Calculated properties

Co3Pd (#59), on the lattice of Co3Ni by DFT-HSE06 -> calculated band gap 0.00 eV
ScHfTaO6 (#163) by DFT-HSE06 -> calculated band gap 5.15 eV
RbNa2TcO4 (#82) by DD-r2SCANH -> calculated band gap 3.41 eV
MoFeGa (#107) by DFT (LDA) (remark: doubtful) -> calculated band gap 0.00 eV
AgTeS2 (#31), +2% biaxial strain in the (010) plane by HISS+SOC -> calculated band gap 0.00 eV
Cu4P3S4 (#2), -1.6% biaxial strain in the (001) plane by DFT-HSE06 -> calculated band gap 2.02 eV
Zr3Ti3C2N4 (Pmm2) by DFT-HSE06 -> calculated band gap 0.00 eV
PtAu (#166) by DFT-PBEsol -> calculated band gap 0.00 eV; vs measured: Au0.5Pt0.5 (alloy): band gap = 0 eV (metallic, no gap)